Within rev-vdW-DF2//r2SCAN+rVV10, the reaction [C4H10N]* + MoCl5 → Cl* + [C4H10N]MoCl4 at a full inhibitor layer of butylamine (bound by BuNH2 → C4H10N* + ½ H2; 5.6 per nm²) on clean TiN(100) surface (cell footprint 1.78 nm²) (remark: not checked against measurements; from a constrained structure, not a true saddle; the top may be a constrained point on the way into the layer) is found to have a transition-state level, with the zero of energy at the separated reactants of -0.26 eV.
the 5-cation-layer free-standing (110) slab of NaCl-type MgO (Fm-3m) (clean surface) was studied in r2SCAN+rVV10 (remark: not checked against measurements; the k-mesh can miss a band edge), where its ionization energy averaged over both surfaces equals 4.82 eV, its χ (mean of both faces) equals 2.37 eV and its computed energy band gap (counting any surface states) equals 2.45 eV.
Within a collision-limit estimate on r2SCAN-D4//PBE0-D3(BJ), the gas-phase reaction Si(OH)2 → Si(OH) + OH (remark: not checked against measurements) is found to have a log10 of the upper limit to the high-pressure-limit rate constant (s⁻¹) at 200 °C of -38.4, a log10 of the upper limit to the high-pressure-limit rate constant (s⁻¹) at 300 °C of -28.6 and a log10 of the upper limit to the high-pressure-limit rate constant (s⁻¹) at 400 °C of -21.7.
Within r2SCAN + T-matrix and Boltzmann transport, nitrogen on the oxygen site (N_O) in beta-Ga2O3 (C2/m) (O site (CN = 3, shared by two Ga tetrahedra), charge-neutral, spin 2S = 1, 1x10^20 defects per cm³, mean over crystal directions) (remark: this method missed its lab check; leaves out scattering by the defect's spin or reorientation) is found to have a lattice thermal conductivity at 300 K with defect scattering from the mass difference only of 18.7 W m-1 K-1 and a lattice thermal conductivity κ_L at 300 K including only the force-constant perturbation of the defect of 18.3 W m-1 K-1.
the coincidence interface of Ir(111) with Ta-terminated WC-type TaN(0001) (16:13 coincidence cell, rotation angle 13.9°, TaN strained by 2.7% and 2.7%) was studied in PBEsol (remark: the same calculation in r2SCAN missed its lab check; an idealized interface; its electronic or magnetic state is unsure), where its work of adhesion equals 6.23 J/m2.
F_O in amorphous Ga-Zn oxide (Ga:Zn = 1:5) (O site originally coordinated by two Ga (1.82, 1.84 Å) and one Zn (1.98 Å), Fermi level at the CBM, referenced to ½F2 and ½O2) was studied in HISS (remark: a learned potential made the glass; not checked against measurements; one site in one model), where its energy of formation for charge state +1 equals 0.13 eV.
SiCH3(ads) + H(ads) → CH4(ads) + Si(ads) on Si-terminated tetragonal MoSi2(112) was studied in rev-vdW-DF2 (remark: not checked against measurements; the surface itself rearranges), where its surface reaction energy ΔE, each adsorbate in its own cell equals 0.36 eV.
a neutral Mn atom interacting with a neutral In atom in vacuum (lowest electronic state found, interaction energy divided by the bare nuclear Coulomb repulsion) was studied in scalar-relativistic r2SCAN (remark: not checked against measurements), where its screening function Φ(R = 2.2 Å) equals 1.82e-05, its screening function Φ(R = 2.4 Å) equals -8.38e-05 and its screening function Φ(R = 2.6 Å) equals -0.000141.
cyclo[CH2CH2CH2CHCHCH]* on Ni(111) was studied in rev-vdW-DF2, where its net charge of the adsorbed species by Bader analysis equals -0.18 e, its ΔΦ_ads at an area of 0.85 nm² per adsorbate equals -1.16 eV and its highest harmonic vibrational frequency of the adsorbate equals 2981 cm-1.
the reaction Al(CH3CH(CH2)CH3)3F* + TiF3* → Al(CH3CH(CH2)CH3)2F* + Ti(CH3CH(CH2)CH3)F3* on Al-terminated γ-TiAl(110) was studied in harmonic transition-state theory on rev-vdW-DF2 (remark: this method missed its lab check on barriers), where its log10 of the forward rate constant in s⁻¹ at 200 °C, per site at unit coverages equals 8.5, its log10 of the forward rate constant in s⁻¹ at 300 °C, per site at unit coverages equals 9.2, its log10 of the forward rate constant in s⁻¹ at 400 °C, per site at unit coverages equals 9.7 and its log10 k_b (s⁻¹ per site, unit coverages) at 300 °C equals 3.2.
Within r2SCAN-D4/SMD//B3LYP-D4 with no outer waters, the aqueous equilibrium [LaCl(H2O)7]²⁺ + Cl⁻ ⇌ [LaCl2(H2O)7]⁺ (remark: the same calculation in ωB97M-V/SMD missed its lab check; the method's mean absolute error on like measurements is 8.8 log units) is found to have a binding constant expressed as log10 K at 25 °C of 5.1.
Interstitial fluorine diffusion in Cu (Fm-3m) (HF and H2 partial pressures of 1 bar each, dilute-solution approximation, compound formation neglected) was studied in r2SCAN + harmonic transition-state theory (remark: not checked against measurements), where its common logarithm of the permeability coefficient in atoms per metre per second at 100 °C equals -24.9, its common logarithm of the permeability coefficient in atoms per metre per second at 400 °C equals -5.8 and its common logarithm of the permeability coefficient in atoms per metre per second at 800 °C equals 3.1.